Compound  System  Theory  Remark  Result
reaction Mo((CH3)3CN)2* + O* → Mo(CH3C(CH2)(CH3)N)((CH3)3CN)* + OH* on Mo(110)  -  r2SCAN+rVV10//rev-vdW-DF2  the same calculation in rev-vdW-DF2 missed its lab check; a ligand is bound by another atom than usual  activation barrier from the separately adsorbed reactants 1.40 eV
Langmuir–Hinshelwood step CH3OH* + O* → CH3O* + OH* on the (0001) surface of Ru precovered with 11.8 O per nm²  surface cell area 1.02 nm²  rev-vdW-DF2  this method missed its lab check on clean surfaces' barriers  activation barrier from the separately adsorbed reactants 0.52 eV; reverse activation barrier from the separately adsorbed products 0.51 eV; energy of the transition state less that on the clean surface, both relative to the gas 1.27 eV